r2SCAN predicts that an O atom (bonded to 3 Ga; 3.10 Å from the defect) at an O vacancy (charge 0; the missing O was bonded to 3 Ga; nearest metals Ga at 1.5 Å, Ga at 1.6 Å, Ga at 2.4 Å, In at 3.4 Å and Ga at 3.4 Å) in amorphous In-Ga-O with In:Ga = 1:1 (remark: not checked against measurements; a learned potential made the glass; with the core hole its sign may differ) has an initial-state ΔBE(O 1s) vs. the O mean in the defect-free film of 0.33 eV and an O 1s binding energy shift in the initial-state approximation, relative to the same atom without the defect of -0.17 eV.
r2SCAN gives an O atom (bonded to 1 In and 2 Ga; 3.63 Å from the defect) at an O vacancy (charge 0; the missing O was bonded to 1 In and 2 Ga; nearest metals Ga at 1.5 Å, In at 1.5 Å, Ga at 2.5 Å, Ga at 3.3 Å and In at 3.4 Å) in amorphous In-Ga oxide (In:Ga = 1:2) (remark: not checked against measurements; a learned potential made the glass; with the core hole its sign may differ) an initial-state ΔBE(O 1s) vs. the O mean in the defect-free film of -0.03 eV and an O 1s binding energy shift in the initial-state approximation, relative to the same atom without the defect of -0.07 eV.
r2SCAN gives an O atom (bonded to 2 In and 1 Ga; 2.51 Å from the defect) at interstitial H (charge +1; as a hydroxyl; nearest metals Ga at 2.4 Å, In at 2.6 Å, Ga at 2.9 Å, In at 2.9 Å and In at 3.1 Å) in amorphous In-Ga-O with In:Ga = 2:1 (remark: not checked against measurements; a learned potential made the glass; without the cell's charged background, about 0.2 eV higher per unit of positive charge; with the core hole its sign may differ) an initial-state ΔBE(O 1s) vs. the O mean in the defect-free film of 0.13 eV and an O 1s binding energy shift in the initial-state approximation, relative to the same atom without the defect of 0.14 eV.
r2SCAN predicts that an O atom (bonded to 1 In and 3 Zn; 1.97 Å from the defect) at interstitial H (charge +1; as a hydroxyl; nearest metals Zn at 2.4 Å, In at 2.5 Å, In at 2.6 Å, In at 2.7 Å and Zn at 2.8 Å) in amorphous In-Zn-O with In:Zn = 2:1 (remark: not checked against measurements; a learned potential made the glass; without the cell's charged background, about 0.2 eV higher per unit of positive charge; with the core hole its sign may differ) has an initial-state ΔBE(O 1s) vs. the O mean in the defect-free film of 0.13 eV and an O 1s binding energy shift in the initial-state approximation, relative to the same atom without the defect of 0.12 eV.
r2SCAN predicts that an O atom (bonded to 3 Ga; 2.55 Å from the defect) at an O vacancy holding one H (charge -1; as H on metal; the missing O was bonded to 3 Ga; nearest metals Ga at 1.8 Å, Ga at 1.8 Å, Ga at 2.5 Å, Ga at 3.4 Å and Ga at 3.7 Å) in amorphous Ga-Zn oxide (Ga:Zn = 5:1) (remark: not checked against measurements; a learned potential made the glass; metals trap two of the electrons; without the cell's charged background, about 0.2 eV higher per unit of positive charge; with the core hole its sign may differ) has an initial-state ΔBE(O 1s) vs. the O mean in the defect-free film of -0.22 eV and an O 1s binding energy shift in the initial-state approximation, relative to the same atom without the defect of 0.01 eV.
r2SCAN gives an O atom (bonded to 2 In and 1 Ga; to 1 In, 1 Ga and 1 Zn without the defect; 3.46 Å from the defect) at interstitial H (charge +1; as a hydroxyl; nearest metals Zn at 2.5 Å, Ga at 2.6 Å, In at 2.6 Å, In at 2.7 Å and In at 2.7 Å) in amorphous 2:3:1 indium-gallium-zinc oxide (remark: not checked against measurements; a learned potential made the glass; without the cell's charged background, about 0.2 eV higher per unit of positive charge; with the core hole its sign may differ) an initial-state ΔBE(O 1s) vs. the O mean in the defect-free film of -0.04 eV and an O 1s binding energy shift in the initial-state approximation, relative to the same atom without the defect of 0.09 eV.
r2SCAN gives an O atom (neighbours In at 2.03 Å (which has 5 O), In at 2.04 Å (5 O), In at 2.16 Å (6 O); 3.88 Å from the defect) at an O vacancy (charge 0; the missing O was bonded to 1 In and 2 Ga; nearest metals In at 1.4 Å, Ga at 1.8 Å, Ga at 2.3 Å, In at 3.5 Å and In at 3.5 Å) in amorphous 3:1:1 indium-gallium-zinc oxide (remark: not checked against measurements; a learned potential made the glass; it may ionize in a larger cell; with the core hole its sign may differ) an initial-state ΔBE(O 1s) vs. the O mean in the defect-free film of -0.60 eV and an O 1s binding energy shift in the initial-state approximation, relative to the same atom without the defect of -0.60 eV.
r2SCAN predicts that an O atom (bonded to 3 Ga; 3.84 Å from the defect) at an O vacancy (charge 0; the missing O was bonded to 2 Ga and 1 Zn; nearest metals Ga at 1.4 Å, Ga at 1.7 Å, Zn at 2.1 Å, Ga at 3.5 Å and Ga at 3.8 Å) in amorphous Ga-Zn-O with Ga:Zn = 2:1 (remark: not checked against measurements; a learned potential made the glass; with the core hole its sign may differ) has an initial-state ΔBE(O 1s) vs. the O mean in the defect-free film of 0.63 eV and an O 1s binding energy shift in the initial-state approximation, relative to the same atom without the defect of 0.00 eV.
r2SCAN gives an O atom (bonded to 2 Ga and 2 Zn; 3.38 Å from the defect) at interstitial H (charge +1; as a hydroxyl; nearest metals Ga at 2.4 Å, Ga at 2.8 Å, Ga at 2.8 Å, Zn at 2.8 Å and Ga at 2.9 Å) in amorphous In-Ga-Zn oxide (In:Ga:Zn = 1:2:1) (remark: not checked against measurements; a learned potential made the glass; includes a lasting rearrangement of the glass; without the cell's charged background, about 0.2 eV higher per unit of positive charge; with the core hole its sign may differ) an initial-state ΔBE(O 1s) vs. the O mean in the defect-free film of 0.15 eV and an O 1s binding energy shift in the initial-state approximation, relative to the same atom without the defect of 0.34 eV.
r2SCAN predicts that an O atom (bonded to 3 Ga; 3.38 Å from the defect) at interstitial H (charge -1; as H on metal; nearest metals Ga at 1.7 Å, Zn at 1.9 Å, Ga at 2.5 Å, Ga at 2.6 Å and Ga at 3.2 Å) in amorphous 1:4:1 indium-gallium-zinc oxide (remark: not checked against measurements; a learned potential made the glass; usually not the lowest form at this charge; without the cell's charged background, about 0.2 eV higher per unit of positive charge; with the core hole its sign may differ) has an initial-state ΔBE(O 1s) vs. the O mean in the defect-free film of -0.46 eV and an O 1s binding energy shift in the initial-state approximation, relative to the same atom without the defect of -0.15 eV.
r2SCAN predicts that an O atom (bonded to 2 Ga and 2 Zn; 2.77 Å from the defect) at an O vacancy holding one H (charge -1; as H on metal; the missing O was bonded to 1 In and 2 Ga; nearest metals Ga at 1.7 Å, Ga at 1.8 Å, In at 2.4 Å, Zn at 2.8 Å and Zn at 3.2 Å) in amorphous InGaZnO4 (a-InGaZnO4) (remark: not checked against measurements; a learned potential made the glass; metals trap two of the electrons, and in HSE06 such forms are almost never as stable as charge +1; without the cell's charged background, about 0.2 eV higher per unit of positive charge; with the core hole its sign may differ) has an initial-state ΔBE(O 1s) vs. the O mean in the defect-free film of -0.14 eV and an O 1s binding energy shift in the initial-state approximation, relative to the same atom without the defect of -0.04 eV.
r2SCAN predicts that an O atom (bonded to 2 Ga and 2 Zn; 3.03 Å from the defect) at an O vacancy (charge 0; the missing O was bonded to 2 Ga and 2 Zn; nearest metals Ga at 1.5 Å, Zn at 1.6 Å, Zn at 2.3 Å, Ga at 2.7 Å and Ga at 3.5 Å) in amorphous 1:3:6 indium-gallium-zinc oxide (remark: not checked against measurements; a learned potential made the glass; with the core hole its sign may differ) has an initial-state ΔBE(O 1s) vs. the O mean in the defect-free film of 0.77 eV and an O 1s binding energy shift in the initial-state approximation, relative to the same atom without the defect of -0.06 eV.